zinc-blende Si0.5Ge0.5 (F-43m, No. 216), defect pair of a carbon-for-silicon substitution and a silicon vacancy, ordered phase of the alloy, net charge +1, Cs point symmetry by PBEsol at r²SCAN's lattice (remark: the cell may be too small; may depend on the cell's size and k-points) → mean distance from C to 4 Ge neighbours (for the defect's C) 2.087 Å